DFT results

GGA-PBEsol gives triclinic Mg2MnN3 (P-1) (uniaxially strained by -2% along [001]) a mean atomic volume of 11.7 Å³ per atom.

GGA-PBEsol gives tetragonal FeCo2Al (P4/mmm) a local orbital moment on the most magnetic species of 0.055 μB.

PET-OMat-S (machine-learned potential) predicts that monoclinic Ni3Cu7 (C2/m) (remark: without LO-TO splitting) has a highest phonon wavenumber at q = 0 (without LO–TO splitting) of 266 1/cm.

WC predicts that tetragonal MnCoIn (I4mm) has a theoretical band gap of 0.00 eV.

HSE gives cubic TiV4Cr (F-43m) (remark: without LO-TO splitting) a highest phonon wavenumber at q = 0 (without LO–TO splitting) of 384 1/cm.

vdW-DF-cx predicts that monoclinic NbW2S3Te2Se (Cm) has an electronic DOS in a window of about ±0.2 eV centered on the Fermi energy of 0.376 states/eV per atom.

GGA-PBEsol predicts that Pd6NiAg (P4/mmm) has a theoretical band gap of 0.00 eV.

GGA-PBEsol predicts that In2SiO5 (Pnma) (on the lattice of Y2SiO5) has a theoretical smallest direct gap of 1.579 eV.

GGA-PBEsol predicts that tetragonal Pt3Ag2Cu2 (I4mm) has a heat of formation of -0.02 eV/atom.

r²SCAN predicts that orthorhombic FeAs3O7 (C222_1) (remark: not the ground state; doubtful: it relaxed to a cell whose proportions differ from the given one's by over 8%) has a mean atomic volume of 11.8 Å³ per atom.

PET-MAD-S 1.6 (machine-learned potential) gives trigonal CdZn5SSe5 (P3m1) a c44 of 21.60 GPa, a ν (Hill average) of 0.311, a polycrystalline longitudinal sound velocity of 4.281 km/s, a speed of sound (shear waves, polycrystal) of 2.240 km/s and an elastic Debye temperature θ_D of 261.6 K.

Stillinger-Weber (force field) predicts that trigonal CdHgSTe (P3m1) ((11-20)-plane biaxial strain: +1.5%) has a lowest optical phonon frequency at Γ (imaginary shown as negative) of 59.32 1/cm.